{"compound": "tetragonal FePt4Cd intermetallic", "space_group": "P4/mmm, no. 123", "method": "DFT-r2SCAN", "compression modulus [GPa]": 201}
{"compound": "tetragonal copper silicide (Cu3Si)", "space_group": "I4/mmm, no. 139", "method": "DFT-r2SCAN", "compression modulus [GPa]": 164}
{"compound": "cubic As7Ba2I(110) surface", "space_group": "P2_13, no. 198", "method": "DFT-r2SCAN", "surface energy [J/m²]": 0.25}
{"compound": "SrCu3Ti4O12", "space_group": "Im-3", "method": "DFT-HSE06", "calculated minimum direct energy gap [eV]": 3.36, "mass per unit volume [g/cc]": 5.40, "energy relative to the most stable decomposition products [meV/atom]": 20}
{"compound": "trigonal PSe2Ti2", "space_group": "P-3m1, no. 164", "system": "compare: mixture", "method": "BEEF-vdW", "BEEF-vdW formation energy [eV atom⁻¹]": -1.116, "standard deviation σ_BEEF of the formation energy E_f [eV atom⁻¹]": 0.129, "ensemble spread of the energy of decomposition into competing phases [meV/atom]": 8, "share of ensemble functionals that energetically favor it over the mixture of competing phases [%]": 11}
{"compound": "CuTe", "space_group": "P63mc", "method": "r2SCAN+rVV10, for its lowest face", "E_surf [J/m²]": 0.36, "electron work function [eV]": 5.27}
{"compound": "monoclinic vanadium molybdenum oxide (V2Mo2O11)", "space_group": "Cc, no. 9", "method": "DFT-HSE06", "calculated bandgap [eV]": 2.46}
{"compound": "Ti8Zn16Ga8H", "space_group": "Pm", "system": "no spin", "method": "DFT-r2SCAN", "volume [Å³ per atom]": 14.3}
{"compound": "Ag2MnSbO6", "space_group": "R3", "method": "a learned potential, on a structure that the potential relaxed and DFT didn't", "volume after relaxation with a machine-learning interatomic potential instead of DFT [Å³ per atom]": 12.08, "ΔEf with both energy and relaxation from an ML potential instead of DFT [eV atom⁻¹]": -1.094, "energy relative to competing phases from a machine-learning potential, on a geometry optimized with the potential but not with DFT [meV/atom]": 98}
{"compound": "tetragonal magnesium indium tin antimonide (MgIn2SnSb4)", "space_group": "P-42m, no. 111", "method": "r2SCAN+rVV10", "magnetic moment per atom [Bohr magnetons per atom]": 0.00}
{"compound": "monoclinic zirconium tantalum carbide (Zr3TaC4)", "space_group": "C2/m, no. 12", "method": "DFT-r2SCAN", "formation energy per atom [eV atom⁻¹]": -0.96}
{"compound": "rhombohedral dysprosium tungsten oxide (Dy2W3O12)", "space_group": "R-3c, no. 167", "system": "(01-12)-oriented surface", "method": "DFT-r2SCAN", "remark": "4f levels left out", "ionization energy [eV]": 8.29}
{"compound": "tetragonal Ni2RuPt intermetallic", "space_group": "P4/mmm, no. 123", "method": "DFT-r2SCAN", "maximum magnetic moment on an individual atom [Bohr magnetons]": 1.91, "magnetisation μ0M [T]": 0.98, "magnitude of the spin polarisation P at the Fermi energy [%]": 65, "ferromagnetic stabilization energy relative to the lowest competing magnetic order [meV per magnetic atom]": 51}
{"compound": "Mg2CdZnTe4", "space_group": "I-4", "method": "derived from a search for surface states (r2SCAN)", "remark": "may differ on a face or cut of like energy", "semi-local surface gap normalised to the bulk value, Eg,surf/Eg,bulk [%]": 99}
{"compound": "rhombohedral CN3SrTh3", "space_group": "R3m, no. 160", "method": "DFT-HSE06", "volume [Å³ per atom]": 18.2}
{"compound": "trigonal sodium rhodium fluoride (Na2RhF6)", "space_group": "P-31m, no. 162", "method": "DFT-r2SCAN", "modulus of rigidity [GPa]": 24, "Young's modulus [GPa]": 61}
{"compound": "monoclinic BeMgN4Si2", "space_group": "Pc, no. 7", "method": "DFT-HSE06", "calculated bandgap [eV]": 6.35}
{"compound": "triclinic GeO7Zr3", "space_group": "P-1, no. 2", "method": "r2SCANh", "calculated bandgap [eV]": 3.29}
{"compound": "tetragonal AgBeCuSiTe4", "space_group": "I-4, no. 82", "method": "r2SCAN+rVV10", "calculated bandgap [eV]": 1.23}
{"compound": "chalcopyrite BCuS2", "system": "Ni replacing Cu", "method": "r2SCAN, against HSE06's band edges", "defect donor level below the conduction band edge [eV]": 2.23, "acceptor charge transition level referenced to the VBM [eV]": 1.96, "deepest defect level measured from the nearest band edge [eV]": 0.80, "acceptor-related emission peak energy [eV]": 1.82, "defect capture barrier Eb (classical) [eV]": 5.63}
{"compound": "tetragonal Al2As2BeTe2Zn", "space_group": "P-42_1m, no. 113", "system": "start: r²SCAN", "method": "G0W0 from r2SCAN", "smallest direct quasiparticle gap from G0W0 on top of r2SCAN [eV]": 2.75, "minimum direct gap minus fundamental gap from G0W0 on top of r2SCAN [eV]": 0.00}
{"compound": "Fe2P-type Ni2P", "method": "DFT-r2SCAN", "modulus of rigidity [GPa]": 42, "Young's modulus [GPa]": 119}
{"compound": "tetragonal Ag2F5H4I4Rb3(101) surface", "space_group": "P-42m, no. 111", "method": "DFT-r2SCAN", "surface energy [J/m²]": 0.15}
{"compound": "cubic bismuth oxide (Bi13O20)", "space_group": "I23, no. 197", "method": "DFT-r2SCAN", "remark": "with most of the surface rearranged", "area-averaged γ of the equilibrium crystal shape (ECS) [J/m²]": 0.45, "equilibrium morphology flatness": 1, "elongation of the Wulff polyhedron": 1, "Wadell sphericity of the Wulff polyhedron": 0.96, "formation energy of a 5 nm nanoparticle [eV atom⁻¹]": -1.187}
{"compound": "orthorhombic Y2OsPtAl2 intermetallic", "space_group": "Pmc2_1, no. 26", "system": "(011)-oriented surface", "method": "DFT-r2SCAN", "r²SCAN ΔE_ads(N) [eV]": -1.48}
{"compound": "rhombohedral BiC3CuHgTi6(0001) surface", "space_group": "R3m, no. 160", "method": "the study of adsorption in HSE06+D4 (starting from r2SCAN's structures)", "remark": "on one of two sides that nearly tie", "ΔE_H* (HSE06+D4) [eV]": -1.14}
{"compound": "Ca3Bi2Al2O3", "space_group": "R32", "method": "DFT-r2SCAN", "modulus of rigidity [GPa]": 33, "Young's modulus [GPa]": 83}
{"compound": "trigonal cerium thorium oxide (CeThO4)", "space_group": "P-3m1, no. 164", "method": "r2SCAN+rVV10", "compression modulus [GPa]": 176}
{"compound": "monoclinic Ag2Al2CuO12V3", "space_group": "C2/c, no. 15", "method": "r2SCAN+rVV10", "formation energy per atom [eV atom⁻¹]": -2.25}
{"compound": "monoclinic Li3NaSe3TeTi", "space_group": "P2_1, no. 4", "method": "derived from HSE06, and from the study of doping limits (r2SCAN+rVV10, against HSE06's band edges)", "doping-limit window width [eV]": 0.72}
{"compound": "TaNi2Ru", "space_group": "P4/mmm", "method": "DFT-r2SCAN", "mass per unit volume [g/cc]": 12.89, "energy relative to the most stable decomposition products [meV/atom]": -5, "energy of cohesion [eV atom⁻¹]": 6.18, "total DOS at the Fermi energy [per eV per atom]": 0.63}
{"compound": "hexagonal AlAs2O6", "space_group": "P6_3, no. 173", "method": "DFT-r2SCAN", "calculated bandgap [eV]": 3.91}